Relaxed structures from a DFT study of interstitial Na at the 30° Shockley partial in Ge (Fd-3m)

They can include metastable forms and reference structures, such as a clean host or a free molecule. Learned potentials proposed many of the starting structures, and made any amorphous part.

The defect in the dipole's cell (Ge576Na, charge +1), relaxed in r2SCAN:
577
Lattice="21.4749 -19.7064 0.976 20.3655 19.7064 -0.8394 0 0 16.0607" pbc="T T T"
Ge 12.517 9.419 -0.339
Ge 28.772 10.255 -0.281
Ge 17.226 6.144 -0.164
Ge 26.493 6.965 -0.193
Ge 26.473 9.415 -0.2
Ge 14.857 10.23 -0.215
Ge 14.887 12.7 -0.19
Ge 21.941 2.86 -0.056
Ge 17.279 3.686 -0.095
Ge 24.242 3.688 -0.085
Ge 24.188 6.142 -0.139
Ge 19.548 6.958 -0.135
Ge 19.528 9.416 -0.149
Ge 21.847 10.234 -0.146
Ge 21.855 12.692 -0.115
Ge 17.225 13.513 -0.123
Ge 24.17 13.514 -0.143
Ge 24.206 15.971 -0.075
Ge 17.287 15.974 -0.042
Ge 19.625 16.809 -0.02
Ge 19.744 -0.417 0.084
Ge 15.199 0.405 0.071
Ge 22.042 0.405 0.059
Ge 12.934 -0.429 0.153
Ge 12.97 -2.899 0.286
Ge 26.88 -2.87 0.268
Ge 29.324 -6.951 0.422
Ge 10.748 -6.3 0.46
Ge 31.668 -6.11 0.518
Ge 10.741 -3.894 0.46
Ge 31.664 -3.611 0.467
Ge 8.411 -7.02 0.584
Ge 6.142 -2.894 0.703
Ge 34.071 -2.858 0.903
Ge 6.203 -0.409 0.878
Ge 3.947 0.429 0.977
Ge 41.294 -0.425 1.112
Ge 39.01 0.423 1.174
Ge 4.234 2.887 1.204
Ge 6.603 3.687 1.282
Ge 6.649 6.154 1.368
Ge 34.377 -0.392 1.452
Ge 34.569 3.775 1.498
Ge 34.589 6.215 1.542
Ge 8.998 6.938 1.579
Ge 11.348 10.264 1.638
Ge 32.268 3.002 1.723
Ge 13.714 6.135 1.746
Ge 29.959 7.012 1.669
Ge 29.945 9.452 1.693
Ge 9.6 -0.652 1.794
Ge 11.435 2.81 1.753
Ge 13.755 3.67 1.831
Ge 27.667 6.159 1.8
Ge 16.042 6.956 1.827
Ge 16.033 9.42 1.807
Ge 25.314 10.229 1.817
Ge 25.315 12.679 1.844
Ge 18.458 2.862 1.936
Ge 25.415 2.869 1.922
Ge 20.77 3.681 1.94
Ge 27.707 3.704 1.853
Ge 20.714 6.137 1.882
Ge 23.026 6.956 1.87
Ge 23.004 9.411 1.857
Ge 18.361 10.235 1.855
Ge 18.379 12.696 1.888
Ge 20.704 13.517 1.903
Ge 30.106 -0.384 2.018
Ge 25.547 0.413 2.014
Ge 20.756 15.976 1.979
Ge 23.077 16.808 1.958
Ge 16.286 -0.419 2.132
Ge 23.249 -0.419 2.056
Ge 11.749 0.383 2.133
Ge 18.585 0.408 2.089
Ge 18.767 -16.811 2.195
Ge 21.091 -15.983 2.173
Ge 21.14 -13.524 2.248
Ge 21.065 -3.69 2.207
Ge 16.421 -2.875 2.224
Ge 23.377 -2.872 2.212
Ge 16.531 -12.682 2.307
Ge 23.467 -12.707 2.264
Ge 16.526 -10.232 2.333
Ge 23.481 -10.246 2.295
Ge 18.838 -9.417 2.292
Ge 25.811 -9.434 2.343
Ge 18.812 -6.963 2.279
Ge 25.797 -6.97 2.321
Ge 14.173 -6.163 2.347
Ge 21.125 -6.146 2.267
Ge 14.128 -3.709 2.292
Ge 28.081 -3.684 2.316
Ge 28.127 -6.149 2.403
Ge 9.582 -3.009 2.434
Ge 30.402 -2.822 2.399
Ge 32.28 0.651 2.424
Ge 30.494 -10.282 2.509
Ge 11.897 -9.457 2.457
Ge 11.882 -7.018 2.48
Ge 32.847 -6.954 2.573
Ge 7.256 -6.215 2.611
Ge 7.277 -3.777 2.656
Ge 35.199 -6.179 2.787
Ge 7.578 0.375 2.803
Ge 35.257 -3.714 2.898
Ge 37.62 -2.898 2.954
Ge 2.832 -0.426 2.978
Ge 0.548 0.418 3.04
Ge 37.928 -0.443 3.189
Ge 7.801 2.823 3.272
Ge 35.694 0.432 3.362
Ge 35.708 2.916 3.461
Ge 10.177 6.079 3.623
Ge 33.432 7.018 3.568
Ge 10.173 3.583 3.686
Ge 31.098 3.891 3.69
Ge 31.095 6.298 3.69
Ge 12.512 6.936 3.724
Ge 12.518 9.421 3.678
Ge 28.789 10.239 3.731
Ge 26.504 6.97 3.817
Ge 26.479 9.421 3.813
Ge 14.856 10.234 3.804
Ge 14.881 12.705 3.836
Ge 14.95 2.854 3.883
Ge 28.868 2.902 3.859
Ge 17.272 3.678 3.922
Ge 24.251 3.686 3.927
Ge 17.219 6.138 3.853
Ge 24.199 6.141 3.873
Ge 19.542 6.955 3.88
Ge 19.527 9.414 3.865
Ge 21.847 10.235 3.868
Ge 21.862 12.694 3.898
Ge 17.219 13.514 3.9
Ge 24.18 13.516 3.869
Ge 24.227 15.975 3.935
Ge 28.903 0.433 3.99
Ge 21.949 2.862 3.956
Ge 17.276 15.975 3.988
Ge 19.612 16.807 4.004
Ge 19.793 -0.414 4.085
Ge 26.641 -0.416 4.069
Ge 15.073 0.402 4.12
Ge 22.09 0.408 4.06
Ge 22.222 -16.816 4.173
Ge 17.649 -15.969 4.231
Ge 24.562 -15.986 4.196
Ge 17.593 -3.694 4.232
Ge 24.558 -3.697 4.242
Ge 19.895 -2.869 4.203
Ge 12.766 -0.454 4.231
Ge 17.677 -13.513 4.296
Ge 24.62 -13.525 4.275
Ge 19.993 -12.696 4.266
Ge 26.961 -12.716 4.341
Ge 19.995 -10.239 4.297
Ge 22.315 -9.424 4.299
Ge 15.346 -6.968 4.342
Ge 22.292 -6.967 4.284
Ge 24.614 -6.155 4.312
Ge 17.651 -6.147 4.287
Ge 12.971 -2.902 4.308
Ge 26.873 -2.865 4.282
Ge 13.07 -10.258 4.432
Ge 26.986 -10.246 4.365
Ge 15.369 -9.418 4.35
Ge 29.334 -6.952 4.437
Ge 29.326 -9.435 4.487
Ge 10.7 -6.171 4.484
Ge 31.674 -6.1 4.537
Ge 10.683 -3.708 4.492
Ge 31.689 -3.606 4.474
Ge 8.407 -7.019 4.6
Ge 6.186 -2.924 4.708
Ge 6.4 -0.457 4.825
Ge 34.077 -2.862 4.888
Ge 4.098 0.408 4.942
Ge 32.317 0.643 4.977
Ge 41.244 -0.428 5.18
Ge 4.256 2.877 5.207
Ge 34.451 -0.431 5.29
Ge 38.964 0.418 5.26
Ge 6.617 3.678 5.277
Ge 6.658 6.148 5.372
Ge 34.588 3.791 5.488
Ge 32.292 3.007 5.602
Ge 34.594 6.226 5.552
Ge 9.003 6.937 5.589
Ge 29.952 7.023 5.735
Ge 29.943 9.459 5.736
Ge 11.347 10.267 5.655
Ge 11.404 2.792 5.783
Ge 13.703 6.123 5.766
Ge 27.66 6.165 5.823
Ge 16.035 6.947 5.844
Ge 16.031 9.412 5.821
Ge 25.313 10.227 5.831
Ge 30.256 -0.374 5.915
Ge 18.462 2.863 5.948
Ge 25.41 2.87 5.944
Ge 13.738 3.651 5.851
Ge 27.699 3.711 5.862
Ge 20.716 6.138 5.893
Ge 23.027 6.956 5.879
Ge 23.003 9.41 5.87
Ge 18.361 10.229 5.87
Ge 18.384 12.69 5.901
Ge 25.309 12.676 5.865
Ge 20.71 13.515 5.915
Ge 20.772 3.682 5.951
Ge 20.765 15.973 5.989
Ge 23.09 16.808 5.965
Ge 16.323 -0.421 6.097
Ge 23.222 -0.419 6.101
Ge 18.612 0.409 6.069
Ge 25.512 0.414 6.071
Ge 18.762 -16.813 6.222
Ge 21.086 -15.981 6.198
Ge 21.063 -3.691 6.224
Ge 16.426 -2.876 6.231
Ge 23.374 -2.872 6.228
Ge 21.137 -13.522 6.268
Ge 16.536 -12.676 6.317
Ge 23.463 -12.701 6.283
Ge 16.528 -10.228 6.348
Ge 23.482 -10.24 6.311
Ge 18.84 -9.415 6.309
Ge 18.811 -6.961 6.299
Ge 25.805 -6.962 6.335
Ge 21.124 -6.146 6.285
Ge 14.134 -3.712 6.312
Ge 28.099 -3.666 6.325
Ge 11.574 0.357 6.256
Ge 11.897 -9.459 6.444
Ge 25.813 -9.427 6.36
Ge 11.887 -7.023 6.443
Ge 14.179 -6.165 6.354
Ge 28.137 -6.137 6.412
Ge 30.433 -2.808 6.394
Ge 30.495 -10.283 6.523
Ge 32.841 -6.953 6.59
Ge 7.248 -6.221 6.632
Ge 9.549 -2.998 6.583
Ge 7.255 -3.785 6.704
Ge 35.186 -6.166 6.811
Ge 35.232 -3.695 6.912
Ge 2.904 -0.424 6.939
Ge 7.391 0.413 6.927
Ge 37.591 -2.888 6.978
Ge 0.62 0.418 7.016
Ge 37.755 -0.42 7.245
Ge 9.529 -0.646 7.258
Ge 7.765 2.846 7.305
Ge 35.457 0.453 7.376
Ge 35.661 2.921 7.478
Ge 10.168 6.083 7.643
Ge 33.433 7.021 7.583
Ge 10.154 3.59 7.707
Ge 31.15 3.716 7.687
Ge 31.138 6.177 7.695
Ge 12.507 6.936 7.741
Ge 12.517 9.419 7.691
Ge 28.771 10.258 7.748
Ge 26.49 6.97 7.833
Ge 26.472 9.418 7.829
Ge 14.856 10.231 7.816
Ge 14.885 12.701 7.841
Ge 29.056 0.452 7.926
Ge 14.965 2.853 7.895
Ge 28.865 2.901 7.863
Ge 17.28 3.686 7.935
Ge 24.24 3.689 7.942
Ge 17.227 6.143 7.867
Ge 24.187 6.143 7.89
Ge 19.548 6.957 7.895
Ge 19.529 9.415 7.881
Ge 21.848 10.234 7.884
Ge 21.856 12.692 7.916
Ge 17.224 13.514 7.907
Ge 24.171 13.514 7.888
Ge 26.753 -0.413 8.05
Ge 21.939 2.861 7.972
Ge 17.285 15.975 7.988
Ge 24.207 15.97 7.956
Ge 19.624 16.808 8.011
Ge 19.741 -0.417 8.112
Ge 15.2 0.405 8.102
Ge 22.038 0.406 8.083
Ge 22.239 -16.816 8.182
Ge 17.62 -15.978 8.249
Ge 24.576 -15.988 8.201
Ge 17.584 -3.692 8.249
Ge 19.887 -2.871 8.219
Ge 12.935 -0.428 8.183
Ge 17.664 -13.519 8.313
Ge 24.628 -13.527 8.283
Ge 19.983 -12.7 8.284
Ge 19.995 -10.242 8.312
Ge 22.315 -9.424 8.316
Ge 22.297 -6.965 8.298
Ge 24.62 -6.15 8.325
Ge 17.64 -6.147 8.304
Ge 24.563 -3.69 8.254
Ge 12.97 -2.899 8.317
Ge 26.885 -2.864 8.29
Ge 26.968 -12.724 8.35
Ge 26.988 -10.252 8.378
Ge 13.051 -10.239 8.449
Ge 15.362 -9.423 8.366
Ge 15.334 -6.973 8.36
Ge 29.325 -9.436 8.5
Ge 29.328 -6.952 8.452
Ge 10.748 -6.299 8.491
Ge 10.741 -3.893 8.49
Ge 31.669 -3.599 8.489
Ge 8.411 -7.018 8.614
Ge 31.664 -6.096 8.553
Ge 6.143 -2.895 8.734
Ge 34.039 -2.841 8.913
Ge 6.205 -0.409 8.911
Ge 3.95 0.429 9.01
Ge 41.296 -0.426 9.147
Ge 39.012 0.419 9.21
Ge 4.234 2.887 9.235
Ge 6.604 3.687 9.313
Ge 34.271 -0.394 9.385
Ge 6.649 6.154 9.398
Ge 34.566 3.777 9.526
Ge 34.587 6.215 9.57
Ge 8.998 6.938 9.609
Ge 32.259 3.017 9.739
Ge 29.955 7.02 9.699
Ge 29.943 9.457 9.725
Ge 11.348 10.264 9.669
Ge 9.601 -0.653 9.825
Ge 11.435 2.81 9.783
Ge 13.714 6.135 9.776
Ge 27.663 6.168 9.828
Ge 16.033 9.42 9.837
Ge 25.315 10.229 9.848
Ge 25.41 2.87 9.949
Ge 13.755 3.669 9.861
Ge 27.699 3.716 9.873
Ge 20.714 6.137 9.912
Ge 16.043 6.956 9.858
Ge 23.026 6.956 9.9
Ge 23.004 9.41 9.888
Ge 18.362 10.234 9.885
Ge 18.38 12.696 9.917
Ge 25.315 12.679 9.875
Ge 20.705 13.517 9.934
Ge 30.087 -0.402 10.007
Ge 25.531 0.414 10.029
Ge 18.458 2.862 9.967
Ge 20.77 3.681 9.97
Ge 20.756 15.975 10.009
Ge 23.078 16.807 9.988
Ge 23.237 -0.419 10.081
Ge 18.587 0.408 10.119
Ge 18.768 -16.814 10.225
Ge 21.091 -15.984 10.204
Ge 21.064 -3.691 10.236
Ge 23.375 -2.872 10.237
Ge 16.287 -0.419 10.163
Ge 11.75 0.383 10.163
Ge 21.14 -13.525 10.278
Ge 16.529 -12.682 10.337
Ge 23.466 -12.708 10.294
Ge 23.48 -10.247 10.325
Ge 18.838 -9.417 10.322
Ge 18.812 -6.963 10.309
Ge 25.796 -6.971 10.35
Ge 21.125 -6.147 10.296
Ge 14.129 -3.708 10.322
Ge 28.078 -3.685 10.341
Ge 16.421 -2.874 10.255
Ge 32.232 0.649 10.327
Ge 16.526 -10.232 10.363
Ge 25.81 -9.435 10.372
Ge 14.173 -6.162 10.377
Ge 28.125 -6.151 10.43
Ge 30.398 -2.826 10.416
Ge 30.494 -10.282 10.538
Ge 11.896 -9.455 10.488
Ge 11.882 -7.017 10.511
Ge 9.583 -3.009 10.464
Ge 32.846 -6.956 10.596
Ge 7.256 -6.216 10.643
Ge 7.278 -3.777 10.687
Ge 35.194 -6.171 10.814
Ge 7.58 0.375 10.834
Ge 35.243 -3.704 10.899
Ge 37.61 -2.898 10.98
Ge 2.833 -0.427 11.01
Ge 0.549 0.418 11.072
Ge 37.892 -0.44 11.21
Ge 35.637 0.411 11.308
Ge 7.802 2.823 11.302
Ge 35.7 2.895 11.481
Ge 33.431 7.017 11.597
Ge 10.173 3.583 11.716
Ge 31.096 3.896 11.714
Ge 10.177 6.079 11.653
Ge 31.093 6.302 11.718
Ge 12.518 9.42 11.707
Ge 12.513 6.935 11.755
Ge 26.504 6.972 11.849
Ge 26.479 9.422 11.845
Ge 14.855 10.236 11.832
Ge 28.789 10.239 11.765
Ge 28.847 0.454 11.931
Ge 14.95 2.854 11.914
Ge 28.859 2.921 11.878
Ge 17.22 6.138 11.883
Ge 24.199 6.142 11.905
Ge 19.542 6.955 11.911
Ge 19.528 9.414 11.895
Ge 21.847 10.235 11.899
Ge 14.879 12.708 11.86
Ge 21.862 12.694 11.929
Ge 17.218 13.515 11.928
Ge 24.18 13.515 11.9
Ge 21.948 2.862 11.987
Ge 17.273 3.678 11.953
Ge 24.25 3.686 11.957
Ge 17.273 15.976 12.011
Ge 24.227 15.974 11.965
Ge 19.609 16.808 12.032
Ge 19.793 -0.414 12.117
Ge 26.605 -0.42 12.089
Ge 22.09 0.408 12.092
Ge 22.222 -16.817 12.203
Ge 24.562 -15.987 12.226
Ge 19.895 -2.869 12.233
Ge 15.075 0.402 12.151
Ge 17.639 -15.976 12.257
Ge 17.673 -13.519 12.324
Ge 24.62 -13.526 12.305
Ge 19.989 -12.7 12.296
Ge 19.993 -10.242 12.326
Ge 22.313 -9.427 12.329
Ge 22.289 -6.969 12.314
Ge 24.611 -6.157 12.34
Ge 17.651 -6.148 12.318
Ge 17.593 -3.694 12.262
Ge 24.549 -3.7 12.27
Ge 12.972 -2.901 12.339
Ge 26.863 -2.867 12.302
Ge 12.767 -0.454 12.262
Ge 26.96 -12.717 12.371
Ge 26.985 -10.247 12.394
Ge 15.368 -9.418 12.38
Ge 15.345 -6.969 12.372
Ge 13.069 -10.259 12.463
Ge 29.325 -9.437 12.516
Ge 29.332 -6.954 12.463
Ge 10.7 -6.17 12.516
Ge 10.684 -3.708 12.523
Ge 31.688 -3.611 12.488
Ge 8.408 -7.02 12.633
Ge 31.672 -6.105 12.561
Ge 6.186 -2.924 12.739
Ge 34.077 -2.864 12.908
Ge 6.401 -0.458 12.855
Ge 32.273 0.644 12.88
Ge 4.099 0.408 12.973
Ge 41.23 -0.427 13.204
Ge 4.256 2.877 13.238
Ge 34.43 -0.419 13.282
Ge 38.945 0.419 13.276
Ge 6.617 3.678 13.308
Ge 6.658 6.148 13.402
Ge 34.582 3.776 13.509
Ge 32.284 2.989 13.618
Ge 34.591 6.215 13.579
Ge 9.004 6.936 13.619
Ge 11.348 10.264 13.684
Ge 30.152 -0.372 13.843
Ge 11.404 2.792 13.813
Ge 13.703 6.123 13.796
Ge 29.955 7.017 13.769
Ge 29.945 9.455 13.769
Ge 13.738 3.651 13.882
Ge 27.698 3.711 13.894
Ge 20.716 6.138 13.924
Ge 27.661 6.164 13.854
Ge 16.035 6.948 13.874
Ge 23.028 6.956 13.911
Ge 16.03 9.413 13.85
Ge 23.003 9.409 13.902
Ge 18.361 10.229 13.899
Ge 25.313 10.226 13.864
Ge 18.384 12.691 13.929
Ge 25.309 12.675 13.896
Ge 20.709 13.515 13.945
Ge 18.463 2.863 13.979
Ge 25.408 2.871 13.976
Ge 20.773 3.682 13.983
Ge 20.764 15.974 14.016
Ge 23.088 16.808 13.994
Ge 16.324 -0.421 14.129
Ge 23.221 -0.419 14.136
Ge 18.613 0.409 14.102
Ge 25.511 0.415 14.107
Ge 18.756 -16.814 14.249
Ge 21.082 -15.982 14.226
Ge 21.134 -13.524 14.297
Ge 16.532 -12.682 14.346
Ge 23.461 -12.703 14.313
Ge 23.479 -10.242 14.341
Ge 18.838 -9.417 14.34
Ge 18.809 -6.963 14.329
Ge 21.122 -6.148 14.316
Ge 14.135 -3.712 14.343
Ge 21.061 -3.692 14.255
Ge 16.426 -2.876 14.261
Ge 23.372 -2.873 14.258
Ge 11.574 0.357 14.286
Ge 16.526 -10.232 14.377
Ge 25.811 -9.43 14.389
Ge 25.799 -6.966 14.364
Ge 14.179 -6.166 14.385
Ge 28.132 -6.147 14.439
Ge 28.069 -3.677 14.353
Ge 30.399 -2.824 14.392
Ge 11.898 -9.461 14.475
Ge 11.887 -7.024 14.474
Ge 30.495 -10.284 14.552
Ge 32.844 -6.956 14.612
Ge 9.549 -2.998 14.613
Ge 7.248 -6.222 14.664
Ge 7.255 -3.785 14.735
Ge 35.188 -6.168 14.839
Ge 35.235 -3.698 14.935
Ge 37.594 -2.893 15.005
Ge 2.9 -0.424 14.966
Ge 0.614 0.419 15.04
Ge 7.392 0.413 14.957
Ge 9.529 -0.646 15.288
Ge 37.752 -0.424 15.267
Ge 7.765 2.846 15.336
Ge 35.454 0.454 15.404
Ge 35.66 2.924 15.506
Ge 33.436 7.014 15.612
Na 32.258 -0.558 15.685
Ge 10.154 3.59 15.738
Ge 31.157 3.694 15.72
Ge 10.168 6.083 15.673
Ge 31.145 6.162 15.727
Ge 12.507 6.936 15.772
Ge 14.965 2.853 15.925
Ge 28.865 2.898 15.895
Ge 29.055 0.447 15.957
Ge 26.752 -0.42 16.088
Ge 22.237 -16.816 16.211
Ge 24.575 -15.988 16.23
Ge 17.62 -15.977 16.277
Ge 17.663 -13.518 16.342
Ge 24.627 -13.527 16.313
Ge 19.983 -12.701 16.313
Ge 19.994 -10.242 16.342
Ge 22.315 -9.425 16.346
Ge 22.296 -6.966 16.329
Ge 17.639 -6.148 16.335
Ge 17.585 -3.692 16.28
Ge 24.558 -3.693 16.286
Ge 19.887 -2.871 16.251
Ge 26.968 -12.724 16.38
Ge 26.987 -10.251 16.408
Ge 15.362 -9.426 16.397
Ge 15.334 -6.975 16.391
Ge 24.619 -6.152 16.356
Ge 13.052 -10.244 16.479
Ge 29.326 -9.437 16.53
